First-principles data

r²SCAN with HSE06's shift predicts that Hf₀.₅₂La₀.₄₈O₁.₇₆ glass (remark: a learned potential made the glass) has a computed band gap energy by the Tauc method of 5.408 eV and a refractive index n at λ = 633 nm of 2.048. r²SCAN with HSE06's shift predicts that amorphous In66Zn18W16 oxide (remark: a learned potential made the glass) has a computed band gap energy by the Tauc method of 3.126 eV and a refractive index n at λ = 633 nm of 2.106. r²SCAN with HSE06's shift gives Ge₀.₃₂Sb₀.₃Te₀.₁₉Se₀.₁₉ glass (remark: a learned potential made the glass; this method failed a lab check: Tauc gap, between like materials) a computed band gap energy by the Tauc method of 0.379 eV. r²SCAN with HSE06's shift gives Hf₀.₄₁Al₀.₃₄Si₀.₂₅O₁.₈₃ glass (remark: a learned potential made the glass) a computed band gap energy by the Tauc method of 5.826 eV and a refractive index n at λ = 633 nm of 1.829. r²SCAN with HSE06's shift predicts that Si₀.₅P₀.₂Ti₀.₁₆B₀.₁₄O₂.₀₃ glass (remark: a learned potential made the glass) has a computed band gap energy by the Tauc method of 4.782 eV and a refractive index n at λ = 633 nm of 1.598. r²SCAN with HSE06's shift gives amorphous Ta91Hf9 oxide (remark: a learned potential made the glass) a computed band gap energy by the Tauc method of 4.674 eV and a refractive index n at λ = 633 nm of 2.129. r²SCAN with HSE06's shift predicts that Al₀.₅₈Si₀.₂₂Sr₀.₂O₁.₅₁ glass (remark: a learned potential made the glass) has a computed band gap energy by the Tauc method of 5.764 eV and a refractive index n at λ = 633 nm of 1.603. r²SCAN with HSE06's shift gives amorphous Al78Ca14Sr8 oxynitride with 37% N (remark: a learned potential made the glass) a computed band gap energy by the Tauc method of 4.208 eV and a refractive index n at λ = 633 nm of 1.854. r²SCAN with HSE06's shift gives amorphous Al55Zn35Si10 oxide (remark: a learned potential made the glass) a computed band gap energy by the Tauc method of 4.083 eV and a refractive index n at λ = 633 nm of 1.728. r²SCAN with HSE06's shift predicts that Sn₀.₇₉Si₀.₂₁O₂ glass (remark: a learned potential made the glass) has a computed band gap energy by the Tauc method of 2.664 eV and a refractive index n at λ = 633 nm of 1.955. r²SCAN with HSE06's shift predicts that SiAlOxNy glass (Si:Al = 79:21, O:N = 22:78) (remark: a learned potential made the glass) has a computed band gap energy by the Tauc method of 4.682 eV and a refractive index n at λ = 633 nm of 1.938. r²SCAN with HSE06's shift predicts that As₀.₄₅Te₀.₂₉Se₀.₂₆ glass (remark: a learned potential made the glass; this method failed a lab check: Tauc gap, between like materials) has a computed band gap energy by the Tauc method of 1.000 eV. r²SCAN with HSE06's shift gives AlSiBOxNy glass (Al:Si:B = 70:19:11, O:N = 64:36) (remark: a learned potential made the glass) a computed band gap energy by the Tauc method of 5.013 eV and a refractive index n at λ = 633 nm of 1.771. r²SCAN with HSE06's shift gives W₀.₃₃Ti₀.₁₆Te₀.₅₁O₂.₃₃ glass (remark: a learned potential made the glass) a computed band gap energy by the Tauc method of 3.572 eV and a refractive index n at λ = 633 nm of 2.144. r²SCAN with HSE06's shift gives Sb₀.₃₁Te₀.₃₇Se₀.₃₂ glass (remark: a learned potential made the glass; this method failed a lab check: Tauc gap, between like materials) a computed band gap energy by the Tauc method of 0.789 eV. r²SCAN with HSE06's shift gives amorphous Ge17Si14Sb5Te64 (remark: a learned potential made the glass; this method failed a lab check: Tauc gap, between like materials) a computed band gap energy by the Tauc method of 0.797 eV. r²SCAN with HSE06's shift gives Ge–Se glass (20 at.% Ge and 80 at.% Se) (remark: a learned potential made the glass; this method failed a lab check: Tauc gap, between like materials) a computed band gap energy by the Tauc method of 1.738 eV. r²SCAN with HSE06's shift predicts that amorphous Ta43Zr38Ti19 oxide (remark: a learned potential made the glass) has a computed band gap energy by the Tauc method of 4.427 eV and a refractive index n at λ = 633 nm of 2.214. r²SCAN with HSE06's shift predicts that SiZrOxNy glass (Si:Zr = 94:6, O:N = 9:91) (remark: a learned potential made the glass) has a computed band gap energy by the Tauc method of 3.748 eV and a refractive index n at λ = 633 nm of 2.080. r²SCAN with HSE06's shift gives Ta₀.₇₁Si₀.₂₂Ti₀.₀₇O₂.₃₅₅ glass (remark: a learned potential made the glass) a computed band gap energy by the Tauc method of 4.755 eV and a refractive index n at λ = 633 nm of 1.976. r²SCAN with HSE06's shift predicts that amorphous Al58Sr28Si14 oxynitride with 47% N (remark: a learned potential made the glass) has a computed band gap energy by the Tauc method of 4.157 eV and a refractive index n at λ = 633 nm of 1.881. r²SCAN with HSE06's shift predicts that amorphous Hf59Al29Y12 oxide (remark: a learned potential made the glass) has a computed band gap energy by the Tauc method of 5.771 eV and a refractive index n at λ = 633 nm of 1.981. r²SCAN with HSE06's shift predicts that amorphous Ta76Ba17Ti7 oxide (remark: a learned potential made the glass) has a computed band gap energy by the Tauc method of 4.595 eV and a refractive index n at λ = 633 nm of 2.075. r²SCAN with HSE06's shift predicts that Ge₀.₁₂Sb₀.₁₉Te₀.₆₉ glass (remark: a learned potential made the glass; this method failed a lab check: Tauc gap, between like materials) has a computed band gap energy by the Tauc method of 0.590 eV. r²SCAN with HSE06's shift predicts that SiSrAlOxNy glass (Si:Sr:Al = 71:15:14, O:N = 50:50) (remark: a learned potential made the glass) has a computed band gap energy by the Tauc method of 4.867 eV and a refractive index n at λ = 633 nm of 1.792. r²SCAN with HSE06's shift predicts that Ta₀.₇₈Nb₀.₁₂Hf₀.₁O₂.₄₅ glass (remark: a learned potential made the glass) has a computed band gap energy by the Tauc method of 4.611 eV and a refractive index n at λ = 633 nm of 2.072. r²SCAN with HSE06's shift gives HfYOxNy glass (Hf:Y = 66:34, O:N = 70:30) (remark: a learned potential made the glass) a computed band gap energy by the Tauc method of 3.715 eV and a refractive index n at λ = 633 nm of 2.271. r²SCAN with HSE06's shift gives AlZrOxNy glass (Al:Zr = 94:6, O:N = 88:12) (remark: a learned potential made the glass) a computed band gap energy by the Tauc method of 5.028 eV and a refractive index n at λ = 633 nm of 1.772. r²SCAN with HSE06's shift gives amorphous Hf51Zr24La18Y7 oxide (remark: a learned potential made the glass) a computed band gap energy by the Tauc method of 5.383 eV and a refractive index n at λ = 633 nm of 2.096. r²SCAN with HSE06's shift predicts that Al₀.₅₈Y₀.₄₂O₁.₅ glass (remark: a learned potential made the glass) has a computed band gap energy by the Tauc method of 5.672 eV and a refractive index n at λ = 633 nm of 1.814. r²SCAN with HSE06's shift predicts that amorphous Si23Ge11Te66 (remark: a learned potential made the glass; this method failed a lab check: Tauc gap, between like materials) has a computed band gap energy by the Tauc method of 0.880 eV. r²SCAN with HSE06's shift predicts that Ge–Se–S glass (30 at.% Ge, 30 at.% Se and 40 at.% S) (remark: a learned potential made the glass; this method failed a lab check: Tauc gap, between like materials) has a computed band gap energy by the Tauc method of 2.123 eV.